[r2SCAN+rVV10] single-layer SiTe with the SnS-type structure, relaxed from a polar start (remark: not checked against measurements; another form is lower than the polar one): shortest Si-Te bond distance (Si coordination number 5) = 2.63 Å, maximum Si-Te distance for Si with 5 neighbors = 3.25 Å